According to r²SCAN+rVV10, an isolated Pt adatom on Ir(111) under 1.5% biaxial tensile strain (remark: the program warned about an electronic state) has an energy cost of moving from the fcc to the hcp hollow of 0.043 eV.

According to RPBE, an isolated Pt adatom on Ni(111) under 1.5% biaxial tensile strain has an energy cost of moving from the fcc to the hcp hollow of 0.032 eV.